formula  space group  functional  colour parameter L*  color coordinate a*  CIELAB b* (+ yellow, − blue)  chroma (C*ab)
tetragonal SrRhPF  P4/nmm  DFT-r2SCAN  64  -11  2  11
orthorhombic CuAu₆In  Amm2  DFT-r2SCAN  84  4  10  10
GdURu2  P4/mmm  DFT-r2SCAN  78  3  -2  4
tetragonal CaBi₂Cu₂O₄Te₂  I4/mmm  r2SCAN+rVV10  39  -1  -19  19
Ag3GeSe2S2  C2  DFT-r2SCAN  52  -9  3  9
orthorhombic Nb₁₂InGa₃  Pmmm  DFT-r2SCAN  81  2  3  3
half-Heusler MnPdSb  -  DFT-r2SCAN  63  -1  -9  9
Mg6Al7  R-3m  DFT-r2SCAN  94  0.00  0.00  0.00